First-principles data

When a carbon-on-oxygen substitution (C_{O}) (6-fold site) in KNbO3 (potassium metaniobate) (No. 38) (1 in 18) is calculated with r2SCAN, the M_tot per cell is 2 μ_B. We ran r2SCAN+rVV10 on CrIr (P-6m2) and found that its volume per atom is 12.8 Å³/atom.